r²SCAN run on Ra2PdAmO6 (Fm-3m) finished: nearest neighbours (Pd–O) = 2.06 Å, nearest neighbours (Am–O) = 2.17 Å, nearest neighbours (Ra–O) = 2.99 Å
r²SCAN run on YZnSn2 (P4/mmm) finished: nearest neighbours (Y–Sn) = 3.18 Å, nearest neighbours (Zn–Sn) = 3.18 Å
r²SCAN run on rhombohedral intermetallic NiPd₂Sn₄ (R3̄m, no. 166) finished: nearest neighbours (Ni–Pd) = 2.60 Å, nearest neighbours (Pd–Sn) = 2.67 Å, nearest neighbours (Ni–Sn) = 2.68 Å
r²SCAN run on orthorhombic LaCmZr₂O₇ (Imma, no. 74) finished: nearest neighbours (Zr–O) = 2.10 Å, nearest neighbours (Cm–O) = 2.30 Å, nearest neighbours (La–O) = 2.35 Å
r²SCAN run on orthorhombic RaSi₂O₂N₂ (Pbcn, no. 60) finished: nearest neighbours (Si–O) = 1.61 Å, nearest neighbours (Si–N) = 1.74 Å, nearest neighbours (Ra–O) = 2.81 Å
r²SCAN run on monoclinic Sn₁₃O₁₀F₆ (C2/c, no. 15) finished: nearest neighbours (Sn–F) = 2.03 Å, nearest neighbours (Sn–O) = 2.10 Å
r2SCAN+rVV10 run on Rb3NpPu3Te8 (R-3m) finished: nearest neighbours (Np–Te) = 3.08 Å, nearest neighbours (Pu–Te) = 3.14 Å, nearest neighbours (Rb–Te) = 3.64 Å
r2SCAN+rVV10 run on Rb2CrNpSe4 (P2/m) finished: nearest neighbours (Cr–Se) = 2.66 Å, nearest neighbours (Np–Se) = 2.88 Å, nearest neighbours (Rb–Se) = 3.31 Å
r²SCAN run on rhombohedral intermetallic MoMnFe (R3̄m, no. 166) finished: nearest neighbours (Fe–Fe) = 2.28 Å, nearest neighbours (Mn–Mn) = 2.37 Å, nearest neighbours (Mn–Fe) = 2.41 Å, nearest neighbours (Mo–Fe) = 2.78 Å, nearest neighbours (Mo–Mn) = 2.78 Å
r²SCAN run on Sr6ZnRu2O12 (C2/m) finished: nearest neighbours (Ru–O) = 1.88 Å, nearest neighbours (Zn–O) = 2.05 Å, nearest neighbours (Sr–O) = 2.39 Å
r²SCAN run on tetragonal intermetallic CoNiPt₆ (P4/mmm, no. 123) finished: nearest neighbours (Co–Pt) = 2.73 Å, nearest neighbours (Ni–Pt) = 2.73 Å, nearest neighbours (Pt–Pt) = 2.73 Å
r2SCAN+rVV10 run on monoclinic potassium silver hafnium telluride (KAgHfTe₃) (P2₁/m, no. 11) finished: nearest neighbours (Ag–Te) = 2.77 Å, nearest neighbours (Hf–Te) = 2.82 Å, nearest neighbours (K–Te) = 3.49 Å
r²SCAN run on RuSi (P21/c) finished: nearest neighbours (Ru–Si) = 2.42 Å
r²SCAN run on tetragonal intermetallic ScCo₂Ga (P4/mmm, no. 123) finished: nearest neighbours (Co–Ga) = 2.60 Å, nearest neighbours (Sc–Co) = 2.60 Å
r²SCAN run on tetragonal intermetallic Hf₄Co₅Zn (P4/mmm, no. 123) finished: nearest neighbours (Co–Zn) = 2.59 Å, nearest neighbours (Hf–Co) = 2.68 Å
r²SCAN run on orthorhombic scandium palladium silicide (ScPd₂Si) (Cmcm, no. 63) finished: nearest neighbours (Pd–Si) = 2.46 Å, nearest neighbours (Sc–Si) = 2.78 Å